Crystal	System	Theory	Remark	+2/+1 CTL with respect to the VBM of Si [eV]
O vacancy with added 2 H near the interface of SiO2 on Si(001) (model 3)	within non-crystalline SiO2, 1.8 Å from interface no. 1	TASK	one site in one model; a metastable level in HSE06; the passivant doesn't stay bonded at the defect; the same calculation in HSE06 missed its lab check	0.27